At the PBE0-D3(BJ)/SMD//B3LYP-D4 level, the aqueous cleavage of the Ge-N bond of Ge(OH)3-NHGeH3 (a cluster model of germanium oxynitride) by F⁻ (3 additional explicit H₂O, etchant at 1 mol L⁻¹, associative reaction path) (remark: this method missed its lab check; the change with temperature is unreliable) shows a log10 k (Eyring, per bond, k in s⁻¹, 80 °C, 1 M etchant) of 4.2.
According to DFT-HSE06, an O vacancy in amorphous In-Ga-Zn oxide (In:Ga:Zn = 1:2:1) (171-atom sample no. 8) (remark: a learned potential made the glass; not checked against measurements; the RPA puts such levels lower in energy; corrected for the glass's own relaxation) has an energy separation E_C − E_T for the +2/0 transition between the lowest-energy sites of the two charge states of 0.08 eV.
According to ωB97M-V//r2SCAN+rVV10, the reaction Hf(HCOO)3* + F* → Hf vacancy + HfF(HCOO)3(g) at a top Hf atom (originally bonded to 5 F and 1 O) on amorphous HfO2 with 6.7×10¹⁴ F atoms/cm² (A = 1.19 nm² per surface cell) (remark: not checked against measurements; a state may be metastable; one patch of a glass that a learned potential made; the surface is metastable, as it has a lower form) has a desorption energy (E_des) of the etch product of 5.65 eV.
At the ωB97M-V//ωB97X-D3(BJ) level, gaseous MnCl(CO)3 (name: tricarbonylchloromanganese) shows a spin multiplicity of the ground state of 1.
At the r2SCAN-D4/SMD//B3LYP-D4 level, the aqueous cleavage of the B-O bond of [B(OH)2(OOH)-OH]⁻ by H2O2 (keeping its O-O bond) (reactants plus 3 explicit H2O, etchant conc. 1 M, dissociative mechanism) (remark: this method missed its lab check) shows a Gibbs free energy of the reactant complex relative to the separated reactants at 25 °C of -2.3 kJ/mol, a Gibbs energy of the first transition state relative to the separated reactants (B-O breaks and H transfer, 25 °C) of 45.3 kJ/mol, a free energy of the bond-cleaved intermediate (no replacement group bound) with respect to the isolated reactants at 25 °C of 15.2 kJ/mol, a ΔG‡(TS2) with respect to the separated reactants for B–O bond formation at 25 °C of 39.0 kJ/mol and a ΔG of the product complex vs. separated reactants (25 °C) of -6.1 kJ/mol.
According to DFT-r2SCAN, the V_O–H_i center in sinoite (disilicon dinitride oxide) (charge -1, atom: Si with 1 H at 1.55 Å, 3 N at 1.79 to 2.02 Å and 1 Si at 2.45 Å, 1.2 Å from the defect) has a net Bader charge on Si in the ground state of 2.48 e and a change in Si Bader charge relative to the perfect crystal of -0.65 e.
According to DFT-r2SCAN, an O atom (bonded to 2 Ga and 1 Zn; 3.58 Å from the defect) at an O vacancy holding one H (charge +1; as H on metal; the missing O was bonded to 1 In and 2 Ga; nearest metals Ga at 1.9 Å, Ga at 2.1 Å, In at 2.3 Å, Zn at 2.8 Å and Zn at 3.1 Å) in amorphous InGaZnO4 (remark: such values missed their lab check; a learned potential made the glass; includes a lasting rearrangement of the glass) has a ¹⁷O quadrupole coupling C_Q (eQV_zz/h) of 4.38 MHz and an EFG asymmetry parameter η of 0.41.
According to r2SCAN+rVV10, polar orthorhombic (Pca21) Hf0.5Zr0.5O2 with Mg on 3.12% of the cation sites, compensating vacancies on 1.56% of the O sites and uncompensated vacancies on 3.12% of the O sites (stress-free, one quasi-random Zr16Hf15MgO61 cell) has a mean BEC of Mg of 2.32 e, a mean BEC of Hf of 5.17 e, a mean BEC of Zr of 5.15 e and a mean BEC of O of -2.66 e.
At the PBE0-D3(BJ) level, gaseous [PbEt2]2 shows a total dipole moment of 0.19 D, an E(HOMO) of -5.62 eV, a theoretical E_LUMO − E_HOMO of 4.94 eV, an E_ZPE of 673.7 kJ/mol, a standard entropy S° at 298 K of 597 J/(mol K) and a harmonic vibrational frequency of the most intense IR band of 3015 cm-1.
According to optB88-vdW//r2SCAN+rVV10, the reaction [C2H3O2]* + Ru(PhEt)(Et-chd) → [C2H3O2]Ru(PhEt)* + Et-chd (Ru(PhEt)(Et-chd) = (1-ethyl-1,4-cyclohexadiene)(ethylbenzene)ruthenium) at a full inhibitor layer of acetic acid (bound by AcOH + OH* → C2H3O2* + H2O; 3.4 per nm²), less one molecule per cell, on amorphous SiO2 surface bearing 4.1 OH groups per nm² (slab cell with a surface area of 1.45 nm²) (remark: not checked against measurements; one patch of a glass that a learned potential made; the slab has a lower form) has a reaction energy from the separated reactants to the separated products of 1.96 eV.
According to PBE0-D3(BJ), the gas-phase reaction W(CF3)F5 → WF5 + CF3 has a BDE at 298 K of 160.7 kJ/mol and a reaction entropy at 298 K and 1 bar of 202 J/(mol K).
According to RPBE//rev-vdW-DF2, ring-closed CH(Si)CHCHCHCH adsorbed on the silicon-terminated (10-12) face of NbSi2 (remark: the same calculation in rev-vdW-DF2 missed its lab check) has a formation energy referenced to gas-phase SiH4, CH4 and H2 of 6.28 eV.
At the transition-state theory on r2SCAN+rVV10 level, the reaction O-[C4H12NSi]* + AlMe2(OiPr) → O-AlMe(OiPr)* + [C4H12NSi]Me (AlMe2(OiPr) = isopropoxodimethylaluminium) at a full inhibitor layer of bis(dimethylamino)dimethylsilane (bound by SiMe2(NMe2)2 + H* → SiC4H12N* + C2H7N; 1.8 per nm²), less one molecule per cell, on amorphous Al2O3 surface bearing 7.2 OH groups per nm² (lateral cell area 1.11 nm², under 10 Pa of gas) (remark: not checked against measurements; from a constrained structure, not a true saddle; one patch of a glass that a learned potential made; other bonds change too; the slab has a lower form; with estimated vibrations) shows a log10(r_net / s⁻¹) per site at 150 °C, competing reactions neglected of -7.2, a log10(r_net / s⁻¹) per site at 250 °C, competing reactions neglected of -3.3 and a log10(r_net / s⁻¹) per site at 350 °C, competing reactions neglected of -0.7.
At the ωB97M-V//ωB97X-D3(BJ) level, the gas-phase dissociation iPrOH → (CH3)2COH + H (parent molecule: isopropanol) (remark: not checked against measurements) shows a bond cleavage energy at 0 K of 3.94 eV.
At the transition-state theory on r2SCAN+rVV10 level, the reaction Mo(NtBu)2(NMe2)2 → Mo(NtBu)2(NMe2)* + NMe2* (Mo(NtBu)2(NMe2)2 = bis(tert-butylimido)bis(dimethylamido)molybdenum) at a full inhibitor layer of bis(dimethylamino)dimethylsilane (bound by SiMe2(NMe2)2 → SiC4H12N* + C2H6N*; 1.3 per nm²) on W(110) (clean surface) (lateral cell area 1.48 nm², under 10 Pa of gas) (remark: not checked against measurements; a product has no bond to the surface, and might desorb; the inhibitors move aside, over an unknown barrier; with estimated vibrations) shows a base-10 logarithm of the reverse rate coefficient in s⁻¹ at 250 °C of -8.9.
At the DFT-r2SCAN level, chlorine substituting for oxygen in amorphous indium gallium zinc oxide (In:Ga:Zn = 5:1:6) (charge +1, as a chloride ion, with Cl bonded to Ga at 2.27 Å, In at 2.46 Å) (remark: a learned potential made the glass) shows a highest local vibrational mode frequency of the defect (harmonic, frozen host) of 287 cm-1 and an atoms-in-molecules (AIM) charge on that chlorine atom of -0.62 e.